ScTiNi (#62), (001) facet, slab thickness = 11.0 Å by r2SCAN → calculated band gap 0.00 eV